## HfCp(NMe2)3 adsorbed on bare rutile TiO2(110), coverage 0.87 per nm², reacted: split into HfC9H17N2 (on O and Ti) and C2H6N (on Ti), 1 Hf-N bond opened
r2SCAN+rVV10 results
remark: not checked against measurements; depends on the slab's thickness; other products may be lower
energy change on reactive adsorption of the gas-phase molecule (negative if exothermic): -2.85 eV

## reaction TaH3(Cp)* → TaH2(Cp)* + H* on Si-terminated TaSi2(10-12)
optB88-vdW//rev-vdW-DF2 results
remark: the same calculation in rev-vdW-DF2 missed its lab check; the surface itself rearranges
activation energy from the adsorbed reactant: 0.26 eV

## low-density amorphous InGaZnO4 (5.24 g/cm³), H atom (of a hydroxyl; nearest O at 0.992 and 1.68 Å; its O has Ga at 1.85 Å (which has 4 O), In at 2.18 Å (5 O)) at interstitial H (charge -1; as a hydroxyl; nearest metals Ga at 2.5 Å, In at 2.6 Å, Zn at 2.8 Å, In at 3.0 Å and In at 3.1 Å)
HSE06 on r2SCAN geometries results
remark: such values missed their lab check, which had only other elements; a learned potential made the glass; metals trap two of the electrons, and in HSE06 such forms are almost never as stable as charge +1
²H quadrupole coupling C_Q (eQV_zz/h): 0.211 MHz
electric field gradient asymmetry parameter: 0.10

## bare (111) face of copper, reaction Hf(OtBu)4 → Hf(OtBu)3* + OtBu* (Hf(OtBu)4 = tetrakis(tert-butoxo)hafnium) at a full inhibitor layer of ethanol (bound by EtOH → C2H5O* + ½ H2; 4.7 per nm²), surface cell area 1.48 nm², p = 10 Pa
transition-state theory on r2SCAN+rVV10 results
remark: not checked against measurements; the inhibitors move aside, over an unknown barrier; the product can fall back, so it assumes a further step that takes 1 s; with estimated vibrations
log10 of the net turnover frequency in s⁻¹ at 150 °C, neglecting competing reactions: -39.4
log10 of the net turnover frequency in s⁻¹ at 250 °C, neglecting competing reactions: -34.9
log10 of the net turnover frequency in s⁻¹ at 350 °C, neglecting competing reactions: -31.8

## reaction Al(N(CH3)2)2* → Al(N(CH3)2)* + N(CH3)2* on Al-terminated γ-TiAl(110)
RPBE//rev-vdW-DF2 results
remark: this method puts whole depositions too far uphill
reaction energy with each species adsorbed separately: 0.68 eV

## wurtzite AlN with B on 4.17% of the cation sites, (0001) film at 0% biaxial strain, one quasi-random Al46B2N48 cell, lowest unconstrained path found for polarization reversal in 48 formula units
GGA-PBEsol results
remark: not checked against measurements
energy barrier for polarization reversal: 85.3 meV per formula unit

## GaF3(01-12) at its fivefold site, reaction Ga* + F* + C2H6(g) → Ga(C2H5)* + HF(g) at a top Ga atom (originally bonded to 5 F), 2.01 nm² cell
r2SCAN+rVV10 results
remark: not checked against measurements; a state may be metastable
reaction energy ΔE for taking up the ligand: 1.41 eV

## InP:S (F-43m, N_S = 7.3×10²⁰ cm⁻³, 3.7% of P sites), periodically repeated neutral impurity, at the pure host's r2SCAN+rVV10 lattice constants, SOC not included
r²SCAN results
remark: not checked against measurements
band velocity renormalization v/v_undoped at the Fermi surface (corrected for Brillouin-zone folding): 0.96
Fermi-surface spectral weight of the unfolded band: 95 %
S band character at EF: 4.4 %
Fermi-surface band character from the original atom on the dopant site, before substitution: 1.4 %

## L12 InZr3, DFT-r2SCAN optimised crystal structure
r²SCAN results
Sharvin conductance per unit area through the (001) plane: 0.502 ×10¹⁵ S/m²
Sharvin conductance per unit area through the (110) plane: 0.508 ×10¹⁵ S/m²
Sharvin conductance per unit area through the (111) plane: 0.489 ×10¹⁵ S/m²

## gas-phase reaction NbI4 → NbI3 + I
ωB97M(2)//PBE0-D3(BJ) results
remark: not checked against measurements
ΔH_rxn at 298 K: 279.0 kJ/mol

## bare (0001) face of ruthenium, reaction HfI4 → HfI3* + I* at a full inhibitor layer of acetic acid (bound by AcOH → C2H3O2* + ½ H2; 7.6 per nm²), surface cell area 1.57 nm², p = 10 Pa
transition-state theory on optB88-vdW//r2SCAN+rVV10 results
remark: not checked against measurements; from a constrained structure, not a true saddle; the inhibitors move aside, over an unknown barrier; the top may be a constrained point on the way into the layer; with estimated vibrations
Arrhenius Ea of the reaction from the adsorbed state at 250 °C: 1.29 eV
log10 of the first-order rate constant for reaction of the adsorbed species, in s⁻¹, at 250 °C: 0.6
log10 of the backward rate constant (s⁻¹) at 250 °C: -3.7
lg of the reactive collision probability at the surface at 250 °C: -12.2

## Zn2BaSi2 in I4/mmm, No. 139, DFT-r2SCAN optimised crystal structure
HSE06 + Boltzmann transport with a constant mean free path results
remark: the same calculation in r2SCAN missed its lab check; a component's sign depends on the scattering that is assumed
low-field ordinary Hall constant at 295 K for a field applied along the a direction (positive if hole-like): 7.76 ×10⁻¹⁰ m³/C
low-field ordinary RH (295 K, H ∥ c): 4.04 ×10⁻¹⁰ m³/C
ordinary ⟨RH⟩ (295 K, B → 0, orientation average): 6.52 ×10⁻¹⁰ m³/C

## fourth transition state in the aqueous cleavage of the Nb-N bond of NbO(OH)2-NHNbO(OH)2 (a cluster model of the oxidised surface of a nitride of Nb) by H3PO4, 3 further explicit waters, etchant at 1 mol/L, a path on which the metal first binds the new group; at this point: Nb-N breaks
B3LYP-D4/C-PCM results
Nb(central)–N(leaving) bond length: 3.201 Å
imag. freq. (abs. value): 66 cm⁻¹

## Ge-Si scission by HF with HOAc (aqueous, SiGe modeled as the cluster Ge(SiH3)(OH)2-SiH3), with 3 extra water molecules treated explicitly, 1 mol L⁻¹ preassembled etchant, via an associative pathway
ωB97M-V/C-PCM//B3LYP-D4 results
remark: this method missed its lab check
Gibbs free energy of the reactant complex relative to the separated reactants at 25 °C: 34.7 kJ/mol
Gibbs energy change at 25 °C on going from the separated reactants to transition state 1 (Ge-F formation accompanied by 2 H transfers): 80.3 kJ/mol
ΔG(INT) vs. separated reactants (adduct, 25 °C): 49.4 kJ/mol
relative Gibbs energy of TS2 (Ge-Si cleavage and H transfer, 25 °C, separated reactants = 0): 154.0 kJ/mol
relative Gibbs energy of the post-reaction complex (25 °C, separated reactants as zero): -16.7 kJ/mol

## SiBr3 adsorbed on Si-terminated TiSi(210) (axes b < c < a)
RPBE//rev-vdW-DF2 results
remark: the same calculation in rev-vdW-DF2 missed its lab check; some starts fell apart, so it may be short-lived
formation energy (gas-phase references: HBr, SiH4, H2): -2.81 eV

## solid Ti2(OiPr)4Cl4, P21/c phase, molecular solid, 2 formula units in each primitive cell
rev-vdW-DF2 results
remark: this method missed its lab check on differences between like compounds; melting and decomposition are ignored; this method overstates metal-organics' vapor pressures, on average over tenfold; a very soft mode may overstate the entropy and pressure; this functional's sublimation energies depend on the pseudopotentials
log10 of the vapor pressure in Pa at -25 °C: -2.2
log10 of the vapor pressure in Pa at 25 °C: 1.5
log10 of the vapor pressure in Pa at 75 °C: 4.1
T_sub(P_vap = 1 Torr): 309 K